Simulation summary

Within r2SCAN, Hf2FeOs intermetallic [Fm-3m, no. 225] is found to have a largest atomic magnetic moment of 1.12 μB, a saturation magnetisation μ_0M_s of 0.00 T, a magnitude of the spin polarisation of the Fermi-level density of states of 0.0 % and an energy by which FM order is favored over the best competing order of -35 meV per magnetic atom. lithium iron iodide (Li2FeI4) [P-42m, no. 111] was studied in r2SCAN, where its largest atomic magnetic moment equals 3.48 μB, its saturation magnetisation μ_0M_s equals 0.00 T and its energy by which FM order is favored over the best competing order equals -2 meV per magnetic atom. Within r2SCAN, Fe6NiGa intermetallic [Fm-3m, no. 225] is found to have a largest atomic magnetic moment of 2.80 μB, a saturation magnetisation μ_0M_s of 2.06 T, a magnitude of the spin polarisation of the Fermi-level density of states of 69 % and an energy by which FM order is favored over the best competing order of 143 meV per magnetic atom. Within r2SCAN, yttrium nickel boride (Y3Ni13B2) [P6/mmm, no. 191] (remark: the magnetic order is undecided) is found to have a largest atomic magnetic moment of 0.49 μB, a saturation magnetisation μ_0M_s of 0.00 T, a magnitude of the spin polarisation of the Fermi-level density of states of 0.0 % and an energy by which FM order is favored over the best competing order of -2 meV per magnetic atom. In the lab, Y3Ni13B2 (phase not stated) shows a saturation moment per atom of 0.0139 μB (5 K, in 5 T, weak ferromagnetism).